{"formula": "single Ru atom adsorbed on Pd(100)", "xc": "transition-state theory on r2SCAN+rVV10 with PBEsol's prefactor", "remark": "this method missed its lab check on barriers; the slab's magnetism may be an artefact", "single-path hopping rate in the most favorable direction at 25 °C [s⁻¹]": 1.6e-07, "single-path hopping rate in the most favorable direction at 100 °C [s⁻¹]": 0.0012, "single-path hopping rate in the most favorable direction at 250 °C [s⁻¹]": 32, "single-path hopping rate in the most favorable direction at 400 °C [s⁻¹]": 9000}
{"formula": "OH-terminated α-Al2O3(0001) with 15.3 bridging OH nm⁻²", "case": "band of the O-H stretch of hydrogen-bonded OH bonded to two Al (2 modes per cell) at the reacting site before the step O-H* + HfI4 → O-HfI3* + HI, supercell cross-section 1.4 nm²", "xc": "r2SCAN+rVV10", "remark": "not checked against measurements", "IIR per cell (E ⊥ surface) [km/mol]": 0.6}
{"formula": "amorphous InGaZnO4 quenched at 3 K/ps", "case": "metal with a share of the trapped electrons at an O vacancy (charge 0)", "xc": "HSE06 on r2SCAN geometries", "remark": "such values missed their lab check, which had only other elements; a learned potential made the glass; some sites may ionize in a larger cell; some sites include a lasting rearrangement of the glass", "¹¹⁵In C_Q magnitude (mean of 18 In sites) [MHz]": 276, "magnitude of the ¹¹⁵In NQCC C_Q, lowest of 18 In-occupied sites [MHz]": 77, "max. absolute ¹¹⁵In QCC (C_Q, 18 In sites) [MHz]": 499, "¹¹⁵In NQCC (C_Q) magnitude scatter (1σ, N = 18 In sites) [MHz]": 123, "¹¹⁵In C_Q magnitude (mean of the 8 sites with 4 O neighbors) [MHz]": 285, "¹¹⁵In C_Q magnitude (mean of the 8 sites with 5 O neighbors) [MHz]": 219}
{"formula": "bare Ru(0001) versus amorphous Al2O3 with 7.2 OH per nm²", "case": "initial uptake of isopropoxodimethylaluminium after the inhibitor acetic acid (100 Pa; a layer with a one-molecule gap in each cell wherever it stays), precursor at 10 Pa", "xc": "transition-state theory on optB88-vdW//r2SCAN+rVV10 (no better than guessing on published processes)", "remark": "r2SCAN+rVV10 missed its lab check on sticking probabilities; first steps on ideal surfaces, not a film's selectivity; one patch of a glass that a learned potential made; the slab has a lower form; this approach missed its lab check on selectivity; uptake on Al2O3 may be too low; uptake on Ru(0001) may be too low", "decadic logarithm of the uptake rate ratio r(Ru(0001))/r(Al2O3) at 250 °C": 4.3}